First-principles data

At the r²SCAN+rVV10 level, sulfuric acid (P2_1/c, no. 14) shows an electron mass parallel to the b-axis of 0.53 m_0, an electron m* at 2° relative to the a axis of 0.54 m_0 and an effective mass of electrons at an angle of 2° to the normal of the ab plane of 0.60 m_0. According to r²SCAN, intermetallic Hf3Fe2Co (P4/mmm, no. 123) has a net spin moment of 0.00 μ_B/atom. At the r²SCAN level, intermetallic Rh2Ga (P6_3/mmc, no. 194) shows a cell volume per atom of 13.8 Å³/atom. According to r²SCAN+rVV10, cesium tetrachloroaluminate (Pnma, no. 62) has a hole eff. mass (b direction) of 2.0 m_0, a mh* (∥ c) of 15 m_0 and a hole effective mass along the a axis of 43 m_0. At the r²SCAN level, barium indate (I-42m, no. 121) shows a formation energy from the elements of -2.25 eV atom⁻¹. At the r²SCAN+rVV10 level, the thallium protactinium zirconium selenide Tl2PaZr2Se6 (C2/m, no. 12) shows a nearest-neighbour bond length d(Zr–Se) of 2.74 angstrom, a nearest-neighbour bond length d(Pa–Se) of 2.83 angstrom and a nearest-neighbour bond length d(Tl–Se) of 3.23 angstrom. At the r²SCAN+U level, the rubidium lithium plutonium oxide Rb3LiPu2O9 (P-3m1, no. 164) shows an abs(m_spin) on Pu (SOC) of 1.21 Bohr magnetons. According to r²SCAN, the zirconium nickel silicide ZrNi4Si2 (P4_2/mnm, no. 136) has a free-carrier plasma frequency of 2.91 eV, a root mean square (RMS) electron velocity on the Fermi surface of 2.41 ×10⁵ m/s, a ρ0 × λ of 15.2 ×10⁻¹⁶ Ω m², a minimum unscreened plasma frequency of 2.82 eV, a maximum plasma energy ħω_p of 3.08 eV and a ρλ product along the best axis of 13.9 ×10⁻¹⁶ Ω m². According to r²SCAN, intermetallic YSc3Fe (Pm-3m, no. 221) has an average net Bader charge per Y atom of 0.76 e, an average net Bader charge per Sc atom of 1.06 e and an average net Bader charge per Fe atom of -3.94 e. At the r²SCAN+U shifted to the HSE06 gap level, TlFe(SeO4)2 (R-3, no. 148) shows a direct optical absorption onset E_onset at 1 μm⁻¹ of 3.29 eV, a calculated onset energy in excess of the band gap Eg of 0.02 eV, a direct optical absorption onset E_onset at 10 μm⁻¹ of 4.05 eV, an α_dir(589 nm) of 0.00 per μm and an ideal solar cell efficiency for a 0.5 μm thick absorber with direct absorption only of 2.0 %. At the HSE level, Cs2CoU3O12 (R-3m) shows a calculated band gap Eg of 2.28 eV. At the r²SCAN+rVV10 level, BaEr2Se4 (Pnma) shows a DOS effective mass md* of the conduction band of 0.53 m_0, a conduction-band effective DOS at 300 K of 9.6e+18 cm⁻³, a CB1–CB2 separation of 0.27 eV, an effective mass of a hole (m*h) of 0.71 m_0, a hole density-of-states effective mass of 1.1 m_0 and a valence-band effective DOS at 300 K of 2.9e+19 cm⁻³. At the r²SCAN level, the sodium cadmium hafnium oxide Na3Cd2HfO6 (C2/m, no. 12) shows an abs(m_spin) on O (SOC) of 0.15 Bohr magnetons and a net spin moment with SOC of 1.00 μB per formula unit. According to r²SCAN+rVV10, La6RuSb2 (P-62m) has a calculated density of 7.06 g/cm^3. According to r²SCAN, Y2NiIrZn (Imm2) has a ρλ figure of merit along the worst transport axis of 30.8 ×10⁻¹⁶ Ω m². At the r²SCAN level, Cu2Ag (I4/mmm) shows an average net Bader charge per Cu atom of 0.02 e and an average net Bader charge per Ag atom of -0.03 e.